Computed values

Calculations on the Ca-Mg pair (Ca(Al)–Mg(Al)) in aluminium nitride (charge -1, spin 1/2, about Cs symmetry, nucleus: N with 2 Al at 1.86 Å, 1 Mg at 2.08 Å and 1 Ca at 2.19 Å, with the most spin) with DD-PBE0 on HSE06 geometries yield a ¹⁴N isotropic hyperfine coupling constant of 20.7 MHz, a nitrogen-14 anisotropic hyperfine parameter (A∥ − a)/2 of 36.3 MHz, a ¹⁴N NQCC of 5.59 MHz and a net spin within the atom's Voronoi cell of 0.774 electrons.
Calculations on a Pd-on-Ga substitution in gallium(III) nitride (charge -1, spin 1, about Cs symmetry, nucleus: N with 3 Ga at 1.91 Å and 1 Pd at 2.14 Å, 2.14 Å from the atom with the most spin) with HSE06 yield a ¹⁴N isotropic hyperfine coupling constant of 17.3 MHz, a nitrogen-14 anisotropic hyperfine parameter (A∥ − a)/2 of 4.80 MHz, a ¹⁴N NQCC of 0.29 MHz, an asymmetry parameter η of 0.32, a net spin within the atom's Voronoi cell of 0.206 electrons and a PAW-sphere s spin population of the atom of 0.014 electrons.
Calculations on Be on B's site in h-BN in P63/mmc (at the measured lattice, charge 0, spin 1/2, about C2v symmetry, nucleus: N with 2 B at 1.41 Å and 1 Be at 1.54 Å, 2.69 Å from the atom with the most spin, mean of 2 alike) with r2SCAN on HSE06 geometries (remark: in a test radical the isotropic part was over 25% off the all-electron value) yield a ¹⁴N isotropic hyperfine coupling constant of 3.27 MHz and a nitrogen-14 anisotropic hyperfine parameter (A∥ − a)/2 of 3.30 MHz.